DFT results

At the transition-state theory on HSE06-D3(BJ)//r²SCAN+rVV10 level, ethanol adsorbed on H/Si(100)-(2×1) at one H per dimer atom (supercell area 1.18 nm², p_gas = 10 Pa) (remark: not checked against measurements) shows a base-10 logarithm of the equilibrium fractional coverage of the intact adsorbate at 250 °C, without reactions of -8.7.
According to transition-state theory on rev-vdW-DF2//r²SCAN+rVV10, bis(ethylcyclopentadienyl)ruthenium adsorbed on a full inhibitor layer of benzaldehyde (bound by benzaldehyde → C7H5O* + ½ H2; 2.5 per nm²) on clean Ru(0001) (supercell area 1.57 nm², p_gas = 10 Pa) (remark: not checked against measurements; with estimated vibrations) has a base-10 logarithm of the equilibrium fractional coverage of the intact adsorbate at 250 °C, without reactions of -6.6.
According to transition-state theory on HSE06-D3(BJ)//r²SCAN+rVV10, GeCl4 adsorbed on a-Si3N4 slab terminated by NH2 (4.3 nm⁻²) and NH (4.3 nm⁻²) (supercell area 1.16 nm², p_gas = 10 Pa) (remark: not checked against measurements; includes a surface proton's move; one patch of a glass that a learned potential made; the slab has a lower form) has a base-10 logarithm of the equilibrium fractional coverage of the intact adsorbate at 250 °C, without reactions of -1.2.
According to transition-state theory on optB88-vdW//r²SCAN+rVV10, tetrakis(ethylmethylamido)hafnium adsorbed on a full inhibitor layer of butylphosphonic acid (bound by BuPO3H2 + OH* → PC4H10O3* + H2O; 3.4 per nm²), less one molecule per cell, on amorphous SiO2 with 4.1 OH per nm² (1.45 nm² cell, gas at 10 Pa) (remark: not checked against measurements; one patch of a glass that a learned potential made; the slab has a lower form; with estimated vibrations) has a base-10 logarithm of the equilibrium fractional coverage of the intact adsorbate at 250 °C, without reactions of -1.5.
At the transition-state theory on rev-vdW-DF2//r²SCAN+rVV10 level, tetrakis(tert-butoxo)hafnium adsorbed on a full inhibitor layer of bis(dimethylamino)dimethylsilane (bound by SiMe2(NMe2)2 → SiC4H12N* + C2H6N*; 1.3 per nm²) on clean W(110) (supercell area 1.48 nm², p_gas = 10 Pa) (remark: not checked against measurements; with estimated vibrations) shows a base-10 logarithm of the equilibrium fractional coverage of the intact adsorbate at 250 °C, without reactions of -10.6.
At the transition-state theory on rev-vdW-DF2//r²SCAN+rVV10 level, HfCl4 adsorbed on a full inhibitor layer of acetic acid (bound by AcOH + OH* → C2H3O2* + H2O; 5.6 per nm²), less one molecule per cell, on Cu2O(100) with 5.6 bridging OH per nm² (a model of copper's native oxide) (1.43 nm² cell, gas at 10 Pa) (remark: not checked against measurements; with estimated vibrations) shows a base-10 logarithm of the equilibrium fractional coverage of the intact adsorbate at 250 °C, without reactions of -0.3.
At the transition-state theory on rev-vdW-DF2//r²SCAN+rVV10 level, dicarbonyl(cyclopentadienyl)cobalt adsorbed on TiN (100), bare (supercell area 1.16 nm², p_gas = 10 Pa) (remark: not checked against measurements; the adsorbed molecule has a nearly broken bond) shows a base-10 logarithm of the equilibrium fractional coverage of the intact adsorbate at 250 °C, without reactions of 0.0.
According to transition-state theory on optB88-vdW//r²SCAN+rVV10, H2 adsorbed on a full inhibitor layer of butanethiol (bound by BuSH + OH* → C4H9S* + H2O; 3.3 per nm²) on amorphous HfO2 with 6.7 OH per nm² (1.19 nm² cell, gas at 10 Pa) (remark: r2SCAN+rVV10 missed its lab check on layers' densities and losses; one patch of a glass that a learned potential made) has a base-10 logarithm of the equilibrium fractional coverage of the intact adsorbate at 250 °C, without reactions of -8.0.